Simulation summary

## Ba2LaTaO6 (R-3)
r²SCAN results
E_hull: 0.0 meV/atom
cohesive energy (E_coh): 6.68 eV/atom
crystallographic density Dx: 7.08 g cm⁻³
ΔEf with SOC: -3.375 eV/atom